Calculated properties

bare anatase TiO₂(001), etch step CH3F(g) → CH3 (on 1 O) + F (on 1 Ti), with the surface's Ti-O parted (CH3F breaking its C-F bond), 1.28 nm² slab cell by ωB97M-V//r2SCAN+rVV10 (remark: not checked against measurements; the surface is metastable, as it has a lower form) → reactant adsorption energy before reaction (negative means binding) -0.76 eV, reaction energy from the separated reactants to the product -2.51 eV
diamond(111)-H, every outermost C atom singly capped by H, C atom (in C2H5Zn; bonded to 3 H and C) of the adsorbed product of the step C-H* + ZnEt2 → C-ZnEt* + C2H6, surface coverage 1.14 nm⁻² by r2SCAN on r2SCAN+rVV10 geometries (remark: the product may have lower forms) → Bader charge on C in the ground state -0.01 e, q_Bader(C) with the core hole (hole charge included) -1.08 e, Bader electrons gained by the adsorbate upon core-hole creation (overestimates the charge transfer) 0.18
SiH2(NHtBu)2 adsorbed on bare bixbyite In2O3(111), coverage 0.56 per nm², reacted: split into SiC8H21N2 (on In and O) and H (on O), 1 Si-H and 1 N-H bonds opened and 1 N-H bond formed by r2SCAN+rVV10 (remark: not checked against measurements; electrons probably enter the slab's conduction band, so it's sensitive to the cell and method; other products may be lower) → E_ads for reactive adsorption from the gas phase (negative if exothermic) -4.15 eV
polar o-HfO₂ with 6.25% of the cations replaced by Mg and 3.12% of the O sites left vacant as compensation, (111) thin film, in-plane biaxial strain +2%, one Hf₃₀Mg₂O₆₂ quasirandom supercell, homogeneous ferroelectric switching along the polar/spacer layer-exchange path by r²SCAN (remark: not checked against measurements) → end-point energy difference of the switching path (final minus initial) at fixed dopant arrangement 24.8 meV per formula unit, spontaneous polarization Ps (half the switched charge along c) 40.3 μC/cm2
formation of [MoO₃(C₆H₅O₃)(OH)]²⁻ from [MoO₄]²⁻ and C₆H₆O₃ in aqueous solution, ligand, in any protonation state: maltolate by ωB97M-V/SMD//B3LYP-D4 with 12 explicit outer waters (remark: not checked against measurements, and ωB97M-V/SMD's mean absolute error on binding constants is 2.5 log units) → logarithm of the equilibrium constant (log_10 K) at 25 °C -1.4, ΔG° of reaction at 25 °C 8.2 kJ/mol
SiH(CH₃)₃* → SiH(CH₃)₂* + CH₃* on N(CH₃)₂-precovered Mo(110) (4.5 N(CH₃)₂/nm²), slab cell with a surface area of 1.12 nm² by harmonic transition-state theory on rev-vdW-DF2 (remark: this method missed its lab check on clean surfaces' barriers; the layer rearranges into a higher form than its reference, and a lower one may exist; the barrier may be too low, as DFT didn't follow the whole path; may be too fast, as any rise to the separated fragments isn't counted) → log10 of the forward rate coefficient in s⁻¹ at 200 °C -7.9, log10 of the forward rate coefficient in s⁻¹ at 300 °C -4.4, log10 of the forward rate coefficient in s⁻¹ at 400 °C -2.0, log10(sr) at 300 °C, with sr the reactive sticking coefficient without blocking by the layer -17.5
slab model of the tetragonal HfO₂ (112) surface (P42/nmc, free-standing, 8 cation layers), indexed with a = 3.6 Å, b = 3.6 Å, c = 5.2 Å, coverage of 1 HCl per 36 Å² on each surface by one-shot HSE06 on r2SCAN+rVV10 orbitals and geometries (remark: not checked against measurements; the bare film is only metastable; it may have no barrier to the lower form; only metastable) → ΔE_ads per HCl vs. the bare slab (exothermic if negative) -2.827 eV
(110)-oriented IrO₂ with a clean surface, etch step *OH + *OH → *O + H2O(g) (H2O forming from OH and a neighbouring OH; once the site has reacted with 2 HBr), 1.20 nm² slab cell by RPBE//r2SCAN+rVV10 (remark: not checked against measurements; a better way to the gas may need less; a structure isn't fully relaxed; its electronic state is in doubt; the initial surface may have a lower form) → overall energy barrier, desorption included (largest energy rise from any state to any later state) 2.54 eV
monoclinic gallia, Ti–H defect pair (Ti_{Ga}–Hᵢ), charge +1, at a 6-fold site of Ga, C1 symmetry, local vibrational mode: the 2nd highest of 2, a bend or wag of H across its bond to O by r²SCAN → fraction of the mode's kinetic energy localized on the defect's H atom 0.95, mode kinetic energy fraction on O at 0.98 Å from the defect's H 0.03
O vacancy near the interface of HfO2/SiO2 on Si(001) (model 2), 4.6 Å deep in a-HfO₂, measured from interface 3, the 2nd SiO₂/HfO₂ interface, 3-fold Hf-coordinated site by HSE (remark: one site in one model) → total spin magnetic moment (q = +1) 1 Bohr magnetons, d_min(Hf–Hf) across the vacancy, q = +1 3.71 Å, maximum Hirshfeld spin moment on a single atom (Hf), charge state +1 0.58 Bohr magnetons
cubic Y2O3 (Ia-3), Cl on O's site, net spin 0 μB at charge +1 and 1 μB at charge 0 by HSE (remark: from an extrapolated curve; such barriers missed their lab check, and real ones can be far lower) → classical electron capture barrier at charge +1 from the configuration coordinate diagram 0.04 eV, Eb (Marcus), electron capture, q = +1 0.05 eV
the gas-phase protolysis Ta(OH)3I2 + H2O → Ta(OH)4I + HI by ωB97M-V//ωB97X-D3(BJ) (remark: this method missed its lab check on activation energies) → TS enthalpy at 298 K relative to separated reactants (singlet pathway, step 2 of 2) -22.0 kJ/mol